First-principles data

Σ11 (113)[1-10] symmetric tilt grain boundary in diamond-cubic Si | r2SCAN | smallest Si-Si interatomic spacing 2.33 Å